Computed values

r2SCAN+SOC run on MoAs2 (110) (space group C2/m, No. 12), 12.1 Å thick film finished: workfunction = 4.79 eV
r²SCAN run on TaAu5 (10-10) (space group P-62m, No. 189), 4.3 Å thick film finished: workfunction = 5.17 eV
r2SCAN+SOC run on Pt4Ag5 (110) (space group I4/mmm, No. 139), 12.0 Å thick film finished: workfunction = 5.28 eV
r²SCAN run on Zr2VN2 (110) (space group C2/m, No. 12), 16.4 Å thick film finished: workfunction = 2.87 eV
EV93 run on AuCu3Sn2Bi2 (space group P3m1), (11-20) surface, 8.6 Å film finished: workfunction = 3.85 eV
r²SCAN run on Ba2GaSn6 (110) (space group Fm-3m, No. 225), 14.4 Å thick film finished: workfunction = 3.40 eV
r2SCAN-L run on YRh2Zn2 (100) (space group P4/mbm, No. 127), 14.4 Å thick film finished: workfunction = 4.33 eV
LDA run on RuPtP (space group F-43m), (110) surface, 15.7 Å film finished: workfunction = 5.21 eV
vdW-DF2 run on Ta4WSe10, antimony at the tantalum position (site 4 of 4) in a sheet, 1-in-8 replacement finished: workfunction = 5.71 eV
vdW-DF run on Ba3Sr (100) (space group C2/m, No. 12), 12.2 Å thick film finished: workfunction = 0.53 eV
LDA run on MgNiSi (100) (space group P4/nmm, No. 129), 7.7 Å thick film finished: workfunction = 4.54 eV
PBEsol run on Pt2AuSn4, (0001)-oriented slab, thickness ≈ 9 Å, indices referred to the ordered cell finished: workfunction = 4.02 eV
BEEF-vdW run on Ni3AuSb8 (0001) (space group R-3, No. 148), 7.3 Å thick film finished: workfunction = 4.72 eV
PBEsol run on CaPb (space group P4/mmm), (110) surface, 15.1 Å film finished: workfunction = 3.05 eV
r2SCAN+SOC run on U3Si (space group I4/mcm), (101) surface, 9.7 Å film finished: workfunction = 3.57 eV
r²SCAN run on Fe2Co2Ge, (0001) film, about 12 Å thick (on the ordered crystal's own axes) finished: workfunction = 4.02 eV